DFT results

| compound | system | functional | remark | result |
|---|---|---|---|---|
| near-interface oxygen vacancy in a-La2O3/a-HfO2 | 5.8 Å into the amorphous La2O3 from interface 2, at a site bonded to 4 La | HSE06 | one site in one model | net spin polarization N↑ − N↓ in charge state +1 1 μ_B; d_min(La–La) across the vacancy, q = +1 3.85 Å; Hirshfeld spin moment of the La atom carrying the most spin, charge state +1 0.25 μ_B |
| defect complex of an oxygen vacancy and an added nitrogen atom near the a-SiO2/a-InGaZnO4 heterointerface | 3.1 Å into the amorphous InGaZnO4 from interface 2 | HISS | one site in one model; a lower structure may be missing; not checked against measurements | binding energy E_b referenced to an isolated N atom, positive for a bound state, with the defect charge unchanged at +2 1.96 eV |